Computed values

[HSE06+D3] chalcopyrite AgGaS2 [No. 122]: magnetic moment = 0.00 μ_B/atom
[r²SCAN+rVV10] CaYCuI6 [No. 5], (021)-oriented surface: E_surf = 0.14 J/m²
[r²SCAN+U, scaled to measurement] Li2MgCl4 [No. 227]: Mn²⁺ luminescence energy from r2SCAN+U = 2.50 eV
[r²SCAN+rVV10] CsLaSe2 [R-3m]: density = 4.99 g/cc, energy above the lowest-energy combination of other phases = -126 meV atom⁻¹, E_coh per atom = 4.70 eV/atom
[VASP (LDA)] germanium ejected from its site in the SiC lattice: displacement threshold energy = 27.7 eV, critical electron energy for knock-on displacement = 584 keV, formation energy of the Frenkel defect = 15.8 eV, return barrier = 0.586 eV
[VASP (PBE-D3)] Zn(triazine)2SiF6: PLD = 3.14 Å, binding energy of CO2 = 55.6 kJ mol⁻¹, binding energy of C2H2 = 57.0 kJ mol⁻¹, xenon binding strength = 32.9 kJ mol⁻¹
[r²SCAN+rVV10] CsBaBr3 [Pnma]: density = 3.85 g/cc, energy above the lowest-energy combination of other phases = 69 meV atom⁻¹, E_coh per atom = 3.78 eV/atom; vs experiment: CsBaBr3 (phase not stated): density 3.8 g/cm³ (single crystal, Eu-doped)
[PET-MAD] LaIrIn [No. 189], (10-10)-oriented surface: adsorption energy of intact N2 from a machine-learned potential, with geometries optimized by the same potential = -0.38 eV
[r2SCAN] Pb8Zn3F22 [No. 7]: cell volume per atom = 14.8 Å³/atom
[r2SCAN] PtSi51 [P1]: formation energy from the elements = 0.01 eV/atom
[HSE06] SrV2O6 [C2/m]: calculated E_g^dir = 4.58 eV
[PBE] CsTa3Se6 [No. 162]: cell volume per atom = 30.0 Å³/atom
[VASP (PBEsol)] MoTe2, doped with 10^18.5 cm⁻³ Nb, grown at 800 °C with anion share 0.3: log10 hole carrier concentration (cm-3) = 18.37, solute supersaturation Δμ = -0.919 eV
[PBE] CsOs4P3 [No. 123]: density = 10.22 g/cc, energy above the lowest-energy combination of other phases = 230 meV atom⁻¹, E_coh per atom = 5.70 eV/atom, density of states at the Fermi energy = 0.79 per eV per atom
[r²SCAN+D4] B2SeS [No. 12]: cell volume per atom = 15.1 Å³/atom
[r²SCAN+rVV10] Hf2S [P63/mmc], (0001) surface: work function = 4.99 eV
[our DFT code (PBEsol)] In2O3: In2O3 with 1 N and 2 H added, in charge state −1, structure 50059e: E_rel (start = 0) = -2.74 eV
[PBE] Ba5Ag4Ge4 [No. 71]: cell volume per atom = 30.8 Å³/atom
[r2SCAN] YZrNi2 [No. 11], He interstitial defect: binding energy E_b of one inserted He atom = -1.87 eV, relaxation volume Ω_rel of an interstitial helium atom = 4.8 Å^3, M_tot(host cell + one He atom) − M_tot(host cell) = 0.00 μ_B
[r2SCAN] Al2H3F3 [No. 1]: calculated bandgap = 5.36 eV
[HSE06+D3] CrCl2 [C2/m]: calculated E_g^dir = 3.32 eV, density = 3.11 g/cc; vs experiment: CrCl2 (Pnnm): density 2.88 g/cm³ (298 K)
[Quantum ESPRESSO (PBE, equivalent core)] Si–Si(O)(O) dimer bearing HS– (left) and –CH3 (right) groups and subjected to −0.5% strain: Si 2p core-level shift of the left atom = 0.63 eV
[RPBE] Gd2Cu2In [No. 127], (001)-oriented surface: RPBE energy of CH4 fragments coadsorbed on neighboring sites = -0.34 eV
[r²SCAN+rVV10] LaSbSe [P4/nmm], neutral Se vacancy, Se-rich: formation energy = 3.89 eV